Calculated properties

According to HSE06-D3(BJ)//r2SCAN+rVV10, the reaction SiMe3Cl → SiMe3* + Cl* (SiMe3Cl = chlorotrimethylsilane) on amorphous HfO2 with 6.7 OH/nm² (1.19 nm² cell) (remark: not checked against measurements; one patch of a glass that a learned potential made) has a reaction energy from the separated reactants to the adsorbed products, with the surface annealed of -1.76 eV.

According to DFT (r2SCAN), a Zn atom (bonded to 4 O; 2.45 Å from the defect) at an O vacancy holding one H (charge -1; as H on metal; the missing O was bonded to 2 In and 1 Zn; nearest metals In at 2.1 Å, In at 2.1 Å, Zn at 2.2 Å, Zn at 2.7 Å and Zn at 3.6 Å) in InGaZnO4 (amorphous, low density, 4.75 g/cm³) (remark: not checked against measurements; a learned potential made the glass; metals trap two of the electrons, and in HSE06 such forms are almost never as stable as charge +1; without the cell's charged background, about 0.2 eV higher per unit of positive charge; with the core hole its sign may differ) has an initial-state ΔBE(Zn 1s) vs. the Zn mean in the defect-free film of 0.14 eV and a ΔEB(Zn 1s, initial state) with respect to the same site in the defect-free cell of -0.51 eV.

At the r2SCAN+rVV10 level, Sc/Nb co-substituted Pca2₁ HfO2 (Sc on 3.12% of cation sites, Nb on 3.12% of cation sites) (stress-free, one quasi-random Hf30ScNbO64 cell) shows a V/N_cation of 33.02 Å³ and a ⟨δ_polar⟩ of the anions from fluorite sites of 0.286 Å.

At the r2SCAN-D4//ωB97X-D3(BJ) level, the gas-phase dissociative electron attachment e⁻ + SiMe2(NMe2) → SiMe2 + NMe2⁻ (remark: not checked against measurements) shows a 0 K thermochemical limit for the reaction of 2.58 eV.

According to r2SCAN with a full core hole, a hydroxyl's O at interstitial H (charge +1) in amorphous In2O3 (remark: such values missed their lab check; a learned potential made the glass; some sites aren't minima in HSE06; some sites include a lasting rearrangement of the glass) has an O K-edge absorption centroid shift relative to the same atom without the defect, averaged over 16 sites of 1.08 eV, a lowest value over 16 sites of the oxygen K-edge X-ray absorption centroid shift, referenced to the same atom without the defect of 0.60 eV, an O K-edge absorption centroid shift relative to the same atom without the defect, maximum over 16 sites of 1.81 eV, a spread (1 s.d.) of the shift in the centre of gravity of the O K-edge absorption among 16 sites of 0.32 eV, a shift of the centroid of the O K-edge absorption (relative to the same atom without the defect, mean over the 4 sites where it's bonded to 2 In) of 1.16 eV and a shift of the centroid of the O K-edge absorption (relative to the same atom without the defect, mean over the 11 sites where it's bonded to 3 In) of 1.05 eV.

According to DFT (r2SCAN), substitutional Sc on the Ru site at the [001](110) unstable stacking fault in cubic RuAl [Pm-3m, #221] (remark: this method probably overstates the magnetism) has a Bader charge of Sc at the site nearest the fault plane of 1.46 e, a dNN(Sc), site closest to fault plane of 2.592 Å, a net atomic charge of Sc from Bader analysis, far from the fault of 1.42 e and a nearest-neighbor distance of Sc far from the fault of 2.763 Å.

At the HSE06-D3(BJ)//r2SCAN+rVV10 level, the reaction Si-H* + Mo(C6H6)2 → Si-Mo(C6H6)(C6H6·H)* on H-terminated Si(100)-(2×1), one H per surface dimer atom (1.18 nm² cell) (remark: r2SCAN+rVV10 missed its lab check on barriers; a lower path may exist) shows a surface reaction barrier starting from the adsorbed state of 2.17 eV.

According to B2GP-PLYP-D3(BJ)//ωB97X-D3(BJ), the gas-phase dissociative ionization e⁻ + Pt(PF3)4 → Pt(PF3)3⁺ + PF3 + 2 e⁻ (remark: not checked against measurements) has a 0 K thermochemical limit for the reaction of 9.88 eV.